First-principles data

aqueous equilibrium [Pb(SO4)(H2O)3] + SO4²⁻ ⇌ [Pb(SO4)2(H2O)3]²⁻, ligand, in any protonation state: sulfate
functional: PBE0-D3(BJ)/SMD//B3LYP-D4 with no outer waters
remark: the same calculation in ωB97M-V/SMD missed its lab check; the method's mean absolute error on like measurements is 10.0 log units
lg K for complex formation at 25 °C: 5.7

missing Si atom near the Al2O3/4H-SiC(0001) interface, 3-C, 1-O bonded site 0.8 Å into 4H-SiC from interface 1, Si face (0001) against Al2O3
functional: HISS
remark: one site in one model; a metastable level in HSE06; includes a wider rearrangement of the stack; a broken-symmetry spin state; the same calculation in HSE06 missed its lab check
position of the -1/-2 charge transition level relative to the valence-band maximum of 4H-SiC: 2.34 eV

atomic H on Br-precovered Mo(321) (6.3 Br/nm²), lateral cell area: 1.11 nm²
functional: rev-vdW-DF2
d_min(H–Mo), adsorbate H to surface Mo: 1.94 Å

ordered Hf0.5Zr0.5O2 (space group Pc, No. 7), Ta_Hf-Ga_Hf, polar orthorhombic phase, Hf and Zr in alternate (001) planes, charge -1, spin 1/2, about C1 symmetry, nucleus: O with 1 Ta at 2.11 Å, 2 Zr at 2.13 to 2.26 Å and 1 Hf at 2.27 Å, 2.11 Å from the atom with the most spin
functional: r²SCAN on HSE06 geometries
remark: in a test radical the isotropic part was over 25% off the all-electron value
isotropic hyperfine interaction with the oxygen-17 nucleus: -2.34 MHz
¹⁷O anisotropic hfi parameter (A∥ − a)/2: -3.20 MHz